Crystal & Case & Method & Remark & net per-cycle Ru growth at 200 °C [atoms/nm²] \\
\hline
thermal ALD cycle Ru(chd)(CO)3 / purge / (CH3)2NNH2 / purge for Ru on Ru(0001) & doses: 10 Pa for 2 s then 100 Pa for 10 s, with 5 s purges, chd: 1,3-cyclohexadiene & a mean-field microkinetic model on rev-vdW-DF2 (worse than guessing on published processes) & this model missed its lab check; the model has no sink for the precursor's carbon, so any that stays limits growth; by-products leave only because the model's crowding weakens their binding; unlimited, CVD-like growth from an endless supply of gas, with solid C favoured; not yet steady & 23 \\